compound & space group & system & theory & remark & result \\
\hline
niobium trialuminide (Al3Nb) & I4/mmm & Al_Nb, D022 structure & r²SCAN & - & ΔV_rel, 256-site supercell 2.6 Å³; nearest defect atom–Al distance 2.75 Å; Bader charge of the Al defect atom 0.11 e \\
bixbyite indium oxide & Ia-3 & Ca_i, in the lowest form on its migration path & GGA-PBEsol & not checked against measurements & V_rel (q = +2, E_F = VBM) 16.3 Å³; charge-state +2 relaxation volume, Fermi level pinned to the conduction band edge 26.9 Å³ \\